crystal  case  functional  remark  core-level Si 2p3/2 binding-energy shift (relative to Si bonded to 3 H and Si in gaseous Si2H6) [eV]  initial-state part of the Si 2p3/2 shift (relative to Si bonded to 3 H and Si in gaseous Si2H6) [eV]  final-state (screening) part of the Si 2p3/2 shift (relative to Si bonded to 3 H and Si in gaseous Si2H6) [eV]
amorphous HfO2 with a surface fluorine density of 6.7 nm⁻²  Si atom (bonded to 3 H and Si; one of 2 alike) of intact adsorbed Si2H6, coverage 0.84 per nm²  r2SCAN ΔSCF on r2SCAN+rVV10 geometries  not checked against measurements; one small patch, and a learned potential made the glass; the surface is metastable, as it has a lower form  0.08  1.31  -1.23